Simulation summary

GFN1-xTB (tight binding) run on rhombohedral B2NP (No. 160) finished: volume = 9.0 Å³/atom
hybrid DFT (HSE06) run on PtPd2Ga (P4/mmm) finished: volume = 14.7 Å³/atom
DFT (r2SCAN) run on half-Heusler ZrIrAs (F-43m) finished: volume = 19.2 Å³/atom
DFT (LDA) run on triclinic KSeO4 (No. 2) finished: volume = 15.7 Å³/atom